Calculated properties

Compound  Space group  System  Functional  Remark  Result
wurtzite GaN  P63mc  F on N's site next to Mg on Ga's site, charge -1  r²SCAN  such values missed their lab check  initial-state chemical shift of the nitrogen 1s binding energy for one atom 2.5 Å from the centre of the defect, referenced to the perfect lattice -1.30 eV; initial-state chemical shift of the nitrogen 1s binding energy for one atom 2.7 Å from the centre of the defect, referenced to the perfect lattice -1.04 eV; initial-state chemical shift of the nitrogen 1s binding energy for one atom 2.8 Å from the centre of the defect, referenced to the perfect lattice -0.98 eV; initial-state chemical shift of the nitrogen 1s binding energy for one atom 2.9 Å from the centre of the defect, referenced to the perfect lattice -0.41 eV; initial-state chemical shift of the nitrogen 1s binding energy for one atom 3.0 Å from the centre of the defect, referenced to the perfect lattice -0.38 eV; initial-state chemical shift of the nitrogen 1s binding energy for one atom 3.4 Å from the centre of the defect, referenced to the perfect lattice -0.33 eV
hexagonal BN  -  B–O defect pair (BN–ON), at the measured lattice, charge -1  r²SCAN  such values missed their lab check  initial-state N 1s core-level binding energy shift relative to the pristine crystal for an atom 3.8 Å from the defect center (higher value of 2 inequivalent site types at that distance) -0.04 eV; initial-state chemical shift of the nitrogen 1s binding energy for one atom 3.9 Å from the centre of the defect, referenced to the perfect lattice -1.65 eV